Calculated properties

r2SCAN+rVV10 run on C13H8N4O in P-1 finished: electron effective mass along a direction 10° from [111] = 1.4 m_e, me* at 28° from a = 2.5 m_e, electron effective mass at 14° from the b axis = 15 m_e